Calculated properties

compound	case	method	mean distance from N to 4 Zr neighbours (for the defect's N) [Å]
m-O2Zr	N dopant on an O site (N_O), defect charge -1, O site with CN = 4, C1 point symmetry	PBEsol at r2SCAN's lattice	2.152